Simulation summary

- monoclinic ZrO2 (P21/c), N on O's site next to interstitial F, charge -1, spin 1/2, on the O site with 3 Zr at a mean 2.09 Å, about C1 symmetry, nucleus: Zr with 6 O at 2.08 to 2.32 Å, 1 N at 2.12 Å and 1 F at 2.28 Å, 2.12 Å from the atom with the most spin: HSE06 (remark: this charge is never the stable one; the isotropic part lacks core polarization) ⁹¹Zr dipolar hyperfine term T (A∥ = a_iso + 2T) -2.85 MHz